Relaxed structures from a DFT study of the reaction Rh(MeCp)(chd)* + O* → Rh(cyclo[C(CH2)CHCHCHCH])(chd)* + OH* on Rh(111) precovered with 7.6 O per nm²

They can include metastable forms and reference structures, such as a clean host or a free molecule. Learned potentials proposed many of the starting structures, and made any amorphous part.

A slab (O12Rh100), relaxed in rev-vdW-DF2 with the first 50 atoms held:
112
Lattice="13.4753 0 0 -6.7377 11.67 0 0 0 27.5" pbc="T T F"
Rh 0 1.556 6
Rh 2.695 1.556 6
Rh 5.39 1.556 6
Rh 8.085 1.556 6
Rh 10.78 1.556 6
Rh -1.347 3.89 6
Rh 1.348 3.89 6
Rh 4.043 3.89 6
Rh 6.738 3.89 6
Rh 9.433 3.89 6
Rh -2.695 6.224 6
Rh 0 6.224 6
Rh 2.695 6.224 6
Rh 5.39 6.224 6
Rh 8.085 6.224 6
Rh -4.043 8.558 6
Rh -1.347 8.558 6
Rh 1.348 8.558 6
Rh 4.043 8.558 6
Rh 6.738 8.558 6
Rh -5.39 10.892 6
Rh -2.695 10.892 6
Rh 0 10.892 6
Rh 2.695 10.892 6
Rh 5.39 10.892 6
Rh 1.348 0.778 8.2
Rh 4.043 0.778 8.2
Rh 6.738 0.778 8.2
Rh 9.433 0.778 8.2
Rh 12.128 0.778 8.2
Rh 0 3.112 8.2
Rh 2.695 3.112 8.2
Rh 5.39 3.112 8.2
Rh 8.085 3.112 8.2
Rh 10.78 3.112 8.2
Rh -1.347 5.446 8.2
Rh 1.348 5.446 8.2
Rh 4.043 5.446 8.2
Rh 6.738 5.446 8.2
Rh 9.433 5.446 8.2
Rh -2.695 7.78 8.2
Rh 0 7.78 8.2
Rh 2.695 7.78 8.2
Rh 5.39 7.78 8.2
Rh 8.085 7.78 8.2
Rh -4.043 10.114 8.2
Rh -1.347 10.114 8.2
Rh 1.348 10.114 8.2
Rh 4.043 10.114 8.2
Rh 6.738 10.114 8.2
Rh -0.001 0.017 10.346
Rh -2.69 4.661 10.323
Rh 2.695 4.671 10.326
Rh 2.696 0.003 10.404
Rh 8.076 0.002 10.373
Rh 10.779 0.003 10.391
Rh 1.346 2.347 10.382
Rh 4.045 2.313 10.375
Rh 6.744 2.338 10.38
Rh 9.43 2.336 10.4
Rh 12.124 2.333 10.373
Rh -0.007 4.658 10.404
Rh 5.38 4.661 10.352
Rh 8.087 4.675 10.367
Rh -1.34 6.997 10.385
Rh 1.345 7.02 10.358
Rh 4.041 6.999 10.375
Rh 6.731 7.016 10.359
Rh 9.43 6.991 10.37
Rh -2.713 9.324 10.361
Rh -0.009 9.343 10.36
Rh 5.393 9.333 10.355
Rh -5.388 9.353 10.365
Rh 2.697 9.353 10.362
Rh -1.353 11.661 10.365
Rh 4.067 3.87 12.544
Rh 4.051 8.5 12.521
Rh 1.358 8.567 12.55
Rh 10.824 1.523 12.621
Rh 5.405 1.576 12.553
Rh 6.739 3.906 12.553
Rh 9.439 3.943 12.576
Rh -2.65 6.224 12.561
Rh 5.318 6.2 12.599
Rh 8.06 6.217 12.65
Rh 0.017 6.297 12.58
Rh 2.73 6.278 12.595
Rh -4.048 8.529 12.573
Rh -1.397 8.506 12.585
Rh -2.733 10.83 12.59
Rh 5.376 10.845 12.553
Rh 2.787 1.534 12.673
Rh 0.021 1.602 12.651
Rh 8.093 1.627 12.7
Rh -1.343 3.898 12.701
Rh 1.372 3.958 12.691
Rh 6.707 8.54 12.689
Rh -5.383 10.898 12.68
Rh 2.744 10.861 12.677
Rh -0.017 10.881 12.911
O 1.385 0.796 13.871
O 9.484 0.804 13.877
O 6.643 0.962 13.918
O -1.331 2.311 13.901
O 2.818 3.158 13.856
O 10.703 4.769 13.863
O 6.62 5.387 13.852
O 1.362 5.614 13.857
O 8.165 7.792 13.863
O 1.464 9.934 13.911
O -1.528 9.981 13.898
O 6.632 10.14 13.863
